Computed values

HLE17 gives the (11-20) surface plane of SrAuBi (space group P-6m2) (t<sub>film</sub> = 11.9 Å) an E<sub>vac</sub> − E<sub>F</sub> of 3.98 eV.
GGA-PBEsol gives the (1 0 0) surface plane of Au<sub>7</sub>CuAl<sub>2</sub> (space group I4/mmm) (t<sub>film</sub> = 6.2 Å) an E<sub>vac</sub> − E<sub>F</sub> of 4.75 eV.
r2SCAN+rVV10 gives the (1 0 0) surface plane of CaPdMnGe<sub>2</sub> (space group I-4m2) (t<sub>film</sub> = 4.1 Å) an E<sub>vac</sub> − E<sub>F</sub> of 3.57 eV.
GGA-PBEsol gives the (1 1 1) surface plane of Mg<sub>6</sub>In<sub>2</sub>N (space group Fm-3m) (t<sub>film</sub> = 5.1 Å) an E<sub>vac</sub> − E<sub>F</sub> of 3.95 eV.
r2SCAN+D3(BJ)-ATM+SOC predicts that the (10-10) surface plane of V<sub>6</sub>Au (space group R-3) (t<sub>film</sub> = 9.7 Å) has an E<sub>vac</sub> − E<sub>F</sub> of 4.30 eV.
EV93 gives a thin (110)-oriented layer of Ru<sub>3</sub>PtGeSi<sub>3</sub> (~11 Å thick) an E<sub>vac</sub> − E<sub>F</sub> of 4.30 eV.
rev-vdW-DF2 predicts that the (10-10) surface plane of MgY<sub>2</sub>Rh<sub>3</sub> (space group P-3m1) (t<sub>film</sub> = 4.0 Å) has an E<sub>vac</sub> − E<sub>F</sub> of 3.26 eV.
DFT-LDA predicts that the (100) surface of SrRuIrSi2 (space group I-4m2) (6.2 Å film) has an E<sub>vac</sub> − E<sub>F</sub> of 4.14 eV.
vdW-DF3-opt2 gives the (0 1 0) surface plane of Pd<sub>2</sub>Ni<sub>3</sub>GeSi<sub>3</sub> (space group Amm2) (t<sub>film</sub> = 5.4 Å) an E<sub>vac</sub> − E<sub>F</sub> of 5.08 eV.
r2SCAN+SOC predicts that the (10-10) surface plane of Mg<sub>3</sub>Y<sub>2</sub>Au<sub>4</sub> (space group P-3m1) (t<sub>film</sub> = 8.2 Å) has an E<sub>vac</sub> − E<sub>F</sub> of 3.43 eV.
HSEsol+SOC gives a (100) film of HfTi2O (about 9 Å thick (on the ordered crystal's own axes), with Ge for the outermost Ti) an E<sub>vac</sub> − E<sub>F</sub> of 4.41 eV.
HSE gives the (10-10) surface plane of ZrRuAl (space group P-62m) (t<sub>film</sub> = 14.7 Å) an E<sub>vac</sub> − E<sub>F</sub> of 3.84 eV.
GGA-PBEsol gives a (0001) film of CrPd3Cu3 (about 11 Å thick (on the ordered crystal's own axes), with Mn for the outermost Cr) an E<sub>vac</sub> − E<sub>F</sub> of 4.94 eV.
r²SCAN predicts that the (10-10) surface plane of Hf<sub>3</sub>Pd<sub>2</sub>In<sub>3</sub> (space group P-62m) (t<sub>film</sub> = 6.4 Å) has an E<sub>vac</sub> − E<sub>F</sub> of 4.16 eV.
GGA-PBEsol gives the (100) surface of IrF4 (space group Fdd2) (9.4 Å film) (remark: doubtful) an E<sub>vac</sub> − E<sub>F</sub> of 7.18 eV.
rVV10 predicts that a 2D sheet of TaWS<sub>3</sub>Te (space group Cm) (thickness 1 layer) (remark: doubtful) has an E<sub>vac</sub> − E<sub>F</sub> of 5.71 eV.